DFT results

compound	space group	case	functional	remark	result
B3 aluminum arsenide	-	Ru dopant on an Al site (Ru_{Al}), defect charge +1, concentration 1e20 cm⁻³, carrier-phonon scattering not included	PBEsol (partly with r²SCAN force constants) + T-matrix and Boltzmann transport	the same calculation in r2SCAN missed its lab check on dopants that give free carriers; the defect's scattering is probably a little low	lattice thermal conductivity at 300 K (free paths limited by boundaries to 20 nm) 6.48 W/(m K); lattice thermal conductivity at 300 K (free paths limited by boundaries to 100 nm) 13.5 W/(m K); lattice thermal conductivity at 300 K (free paths limited by boundaries to 1000 nm) 24.8 W/(m K)
4H-SiC	P63mc	Zn on C's site, 4H polytype, hexagonal (h) C site, charge +1, 3 unpaired electrons, no free-carrier scattering, averaged over directions	HSE06 (partly with r²SCAN force constants) + T-matrix and Boltzmann transport	the same calculation in r2SCAN missed its lab check on dopants that give free carriers; the defect's scattering is probably a little low; leaves out scattering by the defect's spin or reorientation; rough, as it's largely extrapolated to long waves; from a small supercell, whose images affect the defect strongly	lattice thermal conductivity at 300 K (1e21 defects/cm³) 63.2 W/(m K)
diamond cubic silicon	-	Se on a lattice site (Se_{Si}), +1 charge state with 1 unpaired e⁻, excluding scattering by free carriers	PBEsol (partly with r²SCAN force constants) + T-matrix and Boltzmann transport	the same calculation in r2SCAN missed its lab check on dopants that give free carriers; leaves out scattering by the defect's spin or reorientation; rough, as it's largely extrapolated to long waves; from a small supercell, whose images affect the defect strongly	lattice thermal conductivity at 300 K (1e21 defects/cm³) 25.3 W/(m K)
alpha-gallium oxide	-	P dopant on a Ga site (P_{Ga}), direction-averaged, q = +2, n_def = 1e20 cm⁻³, carrier-phonon scattering not included	HSE06 (partly with r²SCAN force constants) + T-matrix and Boltzmann transport	the same calculation in r2SCAN missed its lab check on dopants that give free carriers; the defect's scattering is probably a little low	lattice thermal conductivity at 300 K (free paths limited by boundaries to 20 nm) 5.23 W/(m K); lattice thermal conductivity at 300 K (free paths limited by boundaries to 100 nm) 7.84 W/(m K); lattice thermal conductivity at 300 K (free paths limited by boundaries to 1000 nm) 11.4 W/(m K)
ZnInGaO4	R3m	Mg on Zn's site, ordered model, neutral, 1e20 defects/cm³, averaged over directions	PBEsol (partly with r²SCAN force constants) + T-matrix and Boltzmann transport	the same calculation in r2SCAN missed its lab check; the real, disordered material conducts heat much less well	lattice thermal conductivity at 300 K (free paths limited by boundaries to 20 nm) 5.12 W/(m K); lattice thermal conductivity at 300 K (free paths limited by boundaries to 100 nm) 9.08 W/(m K); lattice thermal conductivity at 300 K (free paths limited by boundaries to 1000 nm) 15.6 W/(m K)
alpha-alumina	R-3c	Se dopant on an O site (Se_{O}), charge state 0, orientational average	r²SCAN + T-matrix and Boltzmann transport	this method missed its lab check	lattice thermal conductivity at 300 K (1e17 defects/cm³) 39.5 W/(m K); lattice thermal conductivity at 300 K (1e18 defects/cm³) 39.3 W/(m K); lattice thermal conductivity at 300 K (1e19 defects/cm³) 37.5 W/(m K); lattice thermal conductivity at 300 K (1e20 defects/cm³) 28.0 W/(m K); lattice thermal conductivity at 300 K (1e21 defects/cm³) 13.7 W/(m K)
diamond-cubic germanium	Fd-3m	Cu on a lattice site (Cu_{Ge}), defect charge -3, concentration 1e20 cm⁻³, carrier-phonon scattering not included	HSE06 (partly with r²SCAN force constants) + T-matrix and Boltzmann transport	the same calculation in r2SCAN missed its lab check on dopants that give free carriers; from a small supercell, whose images affect the defect strongly	lattice thermal conductivity at 300 K (with only the defect's mass change) 66.1 W/(m K); lattice thermal conductivity at 300 K (with only the defect's force-constant change) 40.4 W/(m K)
BN	F-43m	interstitial Ni, charge +2, 2 unpaired electrons, no free-carrier scattering	HSE06 (partly with r²SCAN force constants) + T-matrix and Boltzmann transport	the same calculation in r2SCAN missed its lab check on dopants that give free carriers; the defect's scattering is probably a little low; leaves out scattering by the defect's spin or reorientation; rough, as it's largely extrapolated to long waves	lattice thermal conductivity at 300 K (1e21 defects/cm³) 82.8 W/(m K)
zinc-blende InP	F-43m	C on In's site, charge +1, no free-carrier scattering, 1e20 defects/cm³	r²SCAN + T-matrix and Boltzmann transport	this method missed its lab check on dopants that give free carriers; the defect's scattering is probably a little low	lattice thermal conductivity at 300 K (with only the defect's force-constant change) 28.6 W/(m K)
zinc-blende aluminum phosphide	-	H dopant on a P site (H_{P}), neutral, off-site H, vacancy–interstitial-like, defect concentration 1×10²⁰ cm⁻³	HSE06 (partly with r²SCAN force constants) + T-matrix and Boltzmann transport	the same calculation in r2SCAN missed its lab check	lattice thermal conductivity at 300 K (with only the defect's mass change) 81.0 W/(m K); lattice thermal conductivity at 300 K (with only the defect's force-constant change) 37.0 W/(m K)
zinc-blende InAs	F-43m	Be on In's site, charge -1, no free-carrier scattering, 1e20 defects/cm³	HSE06 (partly with r²SCAN force constants) + T-matrix and Boltzmann transport	the same calculation in r2SCAN missed its lab check on dopants that give free carriers; the defect's scattering is probably a little low	lattice thermal conductivity at 300 K (with only the defect's force-constant change) 22.5 W/(m K)
wurtzite gallium nitride	-	Pt dopant on a Ga site (Pt_{Ga}), neutral charge state, spin moment 3 μ_B, defect density 1×10²⁰ cm⁻³, orientationally averaged	r²SCAN + T-matrix and Boltzmann transport	this method missed its lab check; leaves out scattering by the defect's spin or reorientation	lattice thermal conductivity at 300 K (with only the defect's mass change) 110 W/(m K); lattice thermal conductivity at 300 K (with only the defect's force-constant change) 139 W/(m K)
tetragonal rutile tin dioxide	-	F dopant on an O site (F_{O}), defect charge +1, concentration 1e20 cm⁻³, carrier-phonon scattering not included	HSE06 (partly with r²SCAN force constants) + T-matrix and Boltzmann transport	the same calculation in r2SCAN missed its lab check on dopants that give free carriers; the defect's scattering is probably a little low	lattice thermal conductivity at 300 K (perpendicular to c) 37.6 W/(m K); lattice thermal conductivity at 300 K (along c) 55.3 W/(m K)
rock-salt magnesium oxide	-	interstitial H (H_{i}), defect charge +1, concentration 1e20 cm⁻³, carrier-phonon scattering not included	PBEsol (partly with r²SCAN force constants) + T-matrix and Boltzmann transport	the same calculation in r2SCAN missed its lab check on dopants that give free carriers; the defect's scattering is probably a little low	lattice thermal conductivity at 300 K (free paths limited by boundaries to 20 nm) 17.2 W/(m K); lattice thermal conductivity at 300 K (free paths limited by boundaries to 100 nm) 26.5 W/(m K); lattice thermal conductivity at 300 K (free paths limited by boundaries to 1000 nm) 34.7 W/(m K)
zinc-blende gallium arsenide	-	Be dopant on a Ga site (Be_{Ga}), defect charge -1, concentration 1e20 cm⁻³, carrier-phonon scattering not included	r²SCAN + T-matrix and Boltzmann transport	this method missed its lab check on dopants that give free carriers; the defect's scattering is probably a little low	lattice thermal conductivity at 300 K (with only the defect's force-constant change) 39.0 W/(m K)
carbon	Fd-3m	interstitial F (F_{i}), charge-neutral paramagnetic centers with 1 unpaired electron, N_def = 1×10^20 cm^-3	HSE06 (partly with r²SCAN force constants) + T-matrix and Boltzmann transport	the same calculation in r2SCAN missed its lab check; leaves out scattering by the defect's spin or reorientation; from a small supercell, whose images affect the defect strongly; rough, as an atom is too loosely held to be harmonic	lattice thermal conductivity at 300 K (with only the defect's force-constant change, as if it had no mass) 753 W/(m K)
β-silicon nitride	P63/m	As dopant on a Si site (As_{Si}), defect charge -1, off-center As resembling an interstitial next to a vacancy, scattering by free carriers excluded, mean over crystal directions	r²SCAN + T-matrix and Boltzmann transport	this method missed its lab check on dopants that give free carriers; the defect's scattering is probably a little low; may not be converged in the phonon mesh; this method makes the pure crystal's conductivity far too high	lattice thermal conductivity at 300 K (1e17 defects/cm³) 204 W/(m K); lattice thermal conductivity at 300 K (1e18 defects/cm³) 199 W/(m K); lattice thermal conductivity at 300 K (1e19 defects/cm³) 163 W/(m K); lattice thermal conductivity at 300 K (1e20 defects/cm³) 82.3 W/(m K); lattice thermal conductivity at 300 K (1e21 defects/cm³) 31.2 W/(m K)
zincite (zinc oxide)	-	As dopant on a Zn site (As_{Zn}), direction-averaged, q = +3, n_def = 1e20 cm⁻³, carrier-phonon scattering not included	PBEsol (partly with r²SCAN force constants) + T-matrix and Boltzmann transport	the same calculation in r2SCAN missed its lab check on dopants that give free carriers	lattice thermal conductivity at 300 K (with only the defect's mass change) 46.1 W/(m K)
monoclinic zirconia	-	C dopant on a Zr site (C_{Zr}), neutral, C relaxed off the site, like an interstitial beside a vacancy, 1e20 defects/cm³, axes a < b < c	r²SCAN + T-matrix and Boltzmann transport	this method missed its lab check; the host's anharmonic force constants fit less well than usual	lattice thermal conductivity at 300 K (along a) 8.01 W/(m K); lattice thermal conductivity at 300 K (along b) 9.07 W/(m K); lattice thermal conductivity at 300 K (perpendicular to a and b) 7.23 W/(m K)
zinc-blende GeSi	F-43m	N on Ge's site, ordered model, neutral, 1 unpaired electron, N relaxed off the site, 1e20 defects/cm³	HSE06 (partly with r²SCAN force constants) + T-matrix and Boltzmann transport	the same calculation in r2SCAN missed its lab check; leaves out scattering by the defect's spin or reorientation; from a small supercell, whose images affect the defect strongly; the real, disordered material conducts heat much less well	lattice thermal conductivity at 300 K (free paths limited by boundaries to 20 nm) 7.26 W/(m K); lattice thermal conductivity at 300 K (free paths limited by boundaries to 100 nm) 14.0 W/(m K); lattice thermal conductivity at 300 K (free paths limited by boundaries to 1000 nm) 25.7 W/(m K)
w-aluminum nitride	-	Ca dopant on an Al site (Ca_{Al}), direction-averaged, q = -1, n_def = 1e20 cm⁻³, carrier-phonon scattering not included	r²SCAN + T-matrix and Boltzmann transport	this method missed its lab check on dopants that give free carriers; the defect's scattering is probably a little low	lattice thermal conductivity at 300 K (with only the defect's force-constant change) 177 W/(m K)
c-boron arsenide	-	W dopant on a B site (W_{B}), q = -1, W relaxed off-site to a vacancy–interstitial-like geometry, no electron–phonon scattering, defect density 1e20 cm⁻³	PBEsol (partly with r²SCAN force constants) + T-matrix and Boltzmann transport	the same calculation in r2SCAN missed its lab check on dopants that give free carriers; rough, as its electronic state depends on the k-points; sensitive to a small gap between the defect's levels	lattice thermal conductivity at 300 K (with only the defect's mass change) 120 W/(m K); lattice thermal conductivity at 300 K (with only the defect's force-constant change) 75.6 W/(m K)
zinc-blende cadmium telluride	F-43m	-	PBEsol (partly with r²SCAN force constants) + Boltzmann transport (3- and 4-phonon scattering)	well above measurements, though those samples conduct poorly	lattice thermal conductivity at 300 K (isotopically pure) 6.31 W/(m K)
c-indium oxide	-	C dopant on an O site (C_{O}), charge state -1, 1 unpaired electron, free-carrier scattering neglected, defect concentration 1 × 10²⁰ cm⁻³	HSE06 (partly with r²SCAN force constants) + T-matrix and Boltzmann transport	the same calculation in r2SCAN missed its lab check on dopants that give free carriers; leaves out scattering by the defect's spin or reorientation; the change in the bonds probably reaches beyond the atoms calculated	lattice thermal conductivity at 300 K (with only the defect's mass change) 12.8 W/(m K)